(010) monoclinic B2 S4 Sr1 surface in P2$_1$/c, monoclinic | DFT (r2SCAN) | ionization potential: 5.89 eV
(001) orthorhombic tin monoxide surface in Cmce, orthorhombic | r2SCAN+rVV10 | ionization potential: 5.49 eV [lab value: SnO (P4/nmm): ionisation energy = 4.65 eV (film, p-type, measured in air, photoelectron spectroscopy in air)]
(010) orthorhombic yttrium(III) selenide surface in Fddd, orthorhombic | r2SCAN+rVV10 | ionization potential: 5.47 eV
(100) orthorhombic Ba4 O1 P2 surface in Pbca, orthorhombic | r2SCAN+rVV10 | ionization potential: 2.27 eV
(100) orthorhombic Ba1 Te4 Y2 surface in Pnma, orthorhombic | DFT (r2SCAN) | ionization potential: 4.55 eV
(10$\bar{1}$) monoclinic Cs2 F7 Pa1 surface in C2/c, monoclinic | DFT (r2SCAN) | ionization potential: 7.71 eV
Ca4PtO6 in R-3c, (11-20) surface | DFT (r2SCAN) | ionization potential: 3.96 eV
Sr9Pb3O2 in P-3m1, (01-12) surface | DFT (r2SCAN) | ionization potential: 2.00 eV
(11$\bar{1}$) monoclinic Ge1 S6 Si2 surface in C2/c, monoclinic | DFT (r2SCAN) | ionization potential: 6.30 eV
Li7Cu2N3 in R-3m, (11-20) surface | r2SCAN+rVV10 | ionization potential: 2.27 eV
CdP2 in Pna21, (100) surface | DFT (r2SCAN) | ionization potential: 4.81 eV
(110) tetragonal In2 Se1 Sn1 surface in I$\bar{4}$2d, tetragonal | r2SCAN+rVV10 | ionization potential: 4.74 eV
(001) triclinic Dy1 P1 Se4 surface in P$\bar{1}$, triclinic | DFT (r2SCAN) (remark: 4f levels left out) | ionization potential: 6.25 eV
(100) monoclinic O8 Sn3 Sr2 surface in C2/m, monoclinic | DFT (r2SCAN) | ionization potential: 3.64 eV
(10$\bar{1}$0) hexagonal cesium auride oxide surface in P6$_3$/mmc, hexagonal | r2SCAN+rVV10 | ionization potential: 3.00 eV
(101) monoclinic Cu2 Nd4 O7 surface in C2/m, monoclinic | r2SCAN+U+rVV10 (remark: 4f levels left out) | ionization potential: 4.99 eV
(11$\bar{2}$0) rhombohedral Mg2 Se1 Te1 surface in R3m, rhombohedral | DFT (r2SCAN) | ionization potential: 5.97 eV
(110) orthorhombic Cu1 Ga1 Mg2 S4 surface in Pmn2$_1$, orthorhombic | DFT (r2SCAN) | ionization potential: 5.34 eV
Ba2CaWO6 in I4/m, (100) surface | r2SCAN+rVV10 | ionization potential: 5.36 eV
(0001) α-gallium oxide surface in R$\bar{3}$c, rhombohedral | DFT (r2SCAN) | ionization potential: 6.99 eV
(001) calcium metasilicate-walstromite surface | DFT (r2SCAN) | ionization potential: 6.59 eV
LiCuF2 in R-3m, (01-12) surface | DFT (r2SCAN) | ionization potential: 5.23 eV
NaZn2InTe4 in I-42m, (101) surface | r2SCAN+rVV10 | ionization potential: 5.16 eV
(001) tetragonal Ba2 S6 Th1 surface in P4$_2$/nmc, tetragonal | r2SCAN+rVV10 | ionization potential: 5.08 eV
CuAlTeSe in Cc, (010) surface | r2SCAN+rVV10 | ionization potential: 5.37 eV
(001) monoclinic Ba1 In2 P2 surface in P2$_1$/m, monoclinic | DFT (r2SCAN) | ionization potential: 3.54 eV
(100) tetragonal Al1 F5 Tl2 surface in P4/mmm, tetragonal | r2SCAN+rVV10 | ionization potential: 6.48 eV
(102) tetragonal Ca1 Cd1 Se4 Zn2 surface in I$\bar{4}$2m, tetragonal | r2SCAN+rVV10 | ionization potential: 5.73 eV
DyNbO4 in I41/a, (001) surface | DFT (r2SCAN) (remark: 4f levels left out) | ionization potential: 7.57 eV
(010) monoclinic S2 Se1 Zn3 surface in Cc, monoclinic | DFT (r2SCAN) | ionization potential: 6.20 eV
Bi2O2Te in I4/mmm, (112) surface | DFT (r2SCAN) | ionization potential: 4.69 eV
(112) tetragonal Ga2 Ge1 Te1 surface in P$\bar{4}$m2, tetragonal | r2SCAN+rVV10 | ionization potential: 4.94 eV